Simulation summary

PBEsol on rescaled r2SCAN geometries predicts that the substitutional-interstitial Mn-C pair (Mn on the Cu site) in CuAl2 in #140 (theta-phase crystal structure, 96 atomic sites per supercell) (remark: not checked against measurements; the functionals find different magnetic states; only an order of magnitude, with no vibrational entropy) has a log₁₀ K_pair at 100 °C (dilute-limit equilibrium ratio of pair concentration to the product of isolated-solute concentrations, all per host atom) of 7.3 and a log₁₀ K_pair at 400 °C (dilute-limit equilibrium ratio of pair concentration to the product of isolated-solute concentrations, all per host atom) of 4.5.